Computed values

Q: What does HSE06 hybrid DFT give for a nearest-neighbor Si_C–Cl_C pair in 4H-silicon carbide (4H polytype, charge +2, spin 1/2, on the hexagonal site of C and the quasi-cubic site of C, about Cs symmetry, nucleus: Si with 4 Si at 2.13 to 2.17 Å, part of the defect, 3.41 Å from the atom with the most spin) (remark: the isotropic part lacks core polarization)?
A: The eigenvalue of A(²⁹Si) closest to zero is 0.85 MHz, the intermediate-magnitude principal value of the ²⁹Si hyperfine tensor is 1.23 MHz and the silicon-29 hyperfine interaction along the principal axis of strongest coupling is 1.40 MHz.